Simulation summary

Tl2Pb2Sb2Te3 (#166), spin polarisation off
functional: r²SCAN+rVV10
mass per unit volume: 7.70 g/cm^3
cohesive energy of the solid: 2.94 eV atom⁻¹
density of states at the Fermi level: 0.11 per eV per atom

PON (phosphoryl nitride) (#1)
functional: r²SCAN+rVV10
mass per unit volume: 2.26 g/cm^3
formation energy with respect to competing phases: 76 meV per atom
cohesive energy of the solid: 4.98 eV atom⁻¹